When H2 adsorbed on a full inhibitor layer of 1-hexyne (bound by BuCCH → C6H9* + ½ H2; 6.3 per nm²) on bare Ru(0001) surface (supercell area of 1.57 nm²) is calculated with optB88-vdW//r2SCAN+rVV10 (remark: r2SCAN+rVV10 missed its lab check on layers' densities and losses), the molecular adsorption energy (negative if bound) is -0.07 eV.
We ran HSE06-D3(BJ)//r2SCAN+rVV10 on HfCl4 adsorbed on a full inhibitor layer of 1,2-ethanedithiol (bound by ethanedithiol + OH* → C2H5S2* + H2O; 3.3 per nm²) on a-HfO$_{2}$ with a surface OH coverage of 6.7 per nm² (supercell area of 1.19 nm²) (remark: not checked against measurements; one patch of a glass that a learned potential made) and found that its molecular adsorption energy (negative if bound) is -1.27 eV.
We ran rev-vdW-DF2//r2SCAN+rVV10 on tetrakis(dimethylamido)hafnium adsorbed on a full inhibitor layer of butylsilane (bound by SiH3(nBu) → SiC4H11* + ½ H2; 4.7 per nm²), less one molecule per cell, on bare W(110) surface (supercell area of 1.48 nm²) (remark: not checked against measurements; the reference layer relaxed to a lower form) and found that its molecular adsorption energy (negative if bound) is -0.73 eV.
We ran optB88-vdW//r2SCAN+rVV10 on trimethylgallium adsorbed on a full inhibitor layer of aniline (bound by aniline → C6H6N* + ½ H2; 4.5 per nm²) on bare TiN(100) (1.78 nm² cell) (remark: not checked against measurements) and found that its molecular adsorption energy (negative if bound) is -0.55 eV.
When MoOCl4 adsorbed on α-cristobalite SiO$_{2}$(101) with a surface OCH$_{3}$ density of 4.9 nm⁻² (supercell area of 1.63 nm²) is calculated with ωB97M-V//r2SCAN+rVV10 (remark: not checked against measurements), the molecular adsorption energy (negative if bound) is -0.81 eV.
We ran ωB97M-V//r2SCAN+rVV10 on bis(ethylcyclopentadienyl)ruthenium adsorbed on a full inhibitor layer of aniline (bound by aniline → C6H6N* + H*; 2.7 per nm²) on bare amorphous Al2O3 (1.11 nm² cell) (remark: not checked against measurements; one patch of a glass that a learned potential made) and found that its molecular adsorption energy (negative if bound) is -1.56 eV.